First-principles data

## La4TeSe2S5 (space group P1)
DFT-r2SCAN results
La4Se3S5–La4Te3S5 mixing energy (P1 endmembers as reference): 32.12 meV atom⁻¹